First-principles data

[binary-encounter-Bethe (BEB) theory on Hartree-Fock orbitals with an ωB97M-V threshold] gaseous MoClBr4, name: tetrabromochloromolybdenum (remark: not checked against measurements; its ionization threshold is unsure; Hartree-Fock's electronic state may differ from DFT's): Maxwellian EII rate coefficient at kT_e = 2 eV = 5.4e-16 m³/s, Maxwellian EII rate coefficient at kT_e = 3 eV = 4.7e-15 m³/s, Maxwellian EII rate coefficient at kT_e = 5 eV = 3.2e-14 m³/s, Maxwellian EII rate coefficient at kT_e = 10 eV = 1.6e-13 m³/s
[binary-encounter-Bethe (BEB) theory on Hartree-Fock orbitals with an ωB97M-V threshold] gaseous Pd(allyl)F, name: (allyl)fluoropalladium (remark: not checked against measurements; Hartree-Fock's electronic state may differ from DFT's): Maxwellian EII rate coefficient at kT_e = 2 eV = 2.3e-16 m³/s, Maxwellian EII rate coefficient at kT_e = 3 eV = 1.9e-15 m³/s, Maxwellian EII rate coefficient at kT_e = 5 eV = 1.3e-14 m³/s, Maxwellian EII rate coefficient at kT_e = 10 eV = 7.6e-14 m³/s